Calculated properties

Q: What does HSE06-D3(BJ)//r²SCAN+rVV10 with a ωB97M-V cluster correction give for the etch step (*O)2SiF2 + H2O(g) → (*O)SiF2(OH) + *OH (H2O breaking the Si-O back bond) on SiO2 (amorphous, F coverage 4.1 nm⁻²) (at the Si that starts bonded to F at 1.56, F at 1.58, O at 1.60 and O at 1.61 Å, whose 1.61 Å bond breaks, 1.45 nm² cell) (remark: r2SCAN+rVV10 missed its lab check on barriers; one patch of a glass that a learned potential made; one site of one small amorphous model; the surface is metastable, as it has a lower form)?
A: The reaction barrier measured from the adsorbed initial state is 1.23 eV, the transition-state energy relative to the separated reactants is 0.93 eV, the backward activation energy E_a,b is 0.98 eV and the overall forward barrier (maximum energy rise between any two states in reaction order) is 1.23 eV.